DFT results

* hydroxylated α-cristobalite SiO$_2$(101) (single silanols, 4.9 OH/nm²), band of the Hf-N stretch of NH2 bonded to Hf (mixed with the motion of the slab's own bonds; one mode per cell) at the reacting site after the step O-HfCl3* + NH3 → O-HfCl2(NH2)* + HCl (earlier: HfCl4 binds at O-H and loses Cl as HCl), 1.6 nm² cell: r2SCAN+rVV10 (remark: not checked against measurements; the product may have lower forms; less sure, as it couples to atoms that were held) IR intensity per cell from the dynamic dipole normal to the surface 5.3 km/mol
* otherwise H-covered Si(110), band of the symmetric C-H stretch of CH3 bonded to Si (one mode per cell) at the reacting site after the step SiH3CH3(g) → SiH2CH3* + H* (at two bonded surface atoms (bare Ge and bare Ge)), 1.3 nm² cell: PBEsol (remark: not checked against measurements; the product may have lower forms) IR intensity per cell from the dynamic dipole normal to the surface 0.9 km/mol
* β-Si3N4(0001) with 6.0 NH2 and 6.0 NH per nm², band of the rock of NH2 bonded to Si (mixed with the motion of the slab's own bonds; Si-N stretch of NH2 bonded to Si; the higher in wavenumber of 2 such; 5 modes per cell) at the reacting site before the step N-MoF5* + N2H4 → N-MoF4(NHNH2)* + HF (earlier: MoF6 binds at N-H and loses F as HF; one surface proton had also moved), 1.5 nm² cell: PBEsol (remark: not checked against measurements) IR intensity per cell from the dynamic dipole normal to the surface 57 km/mol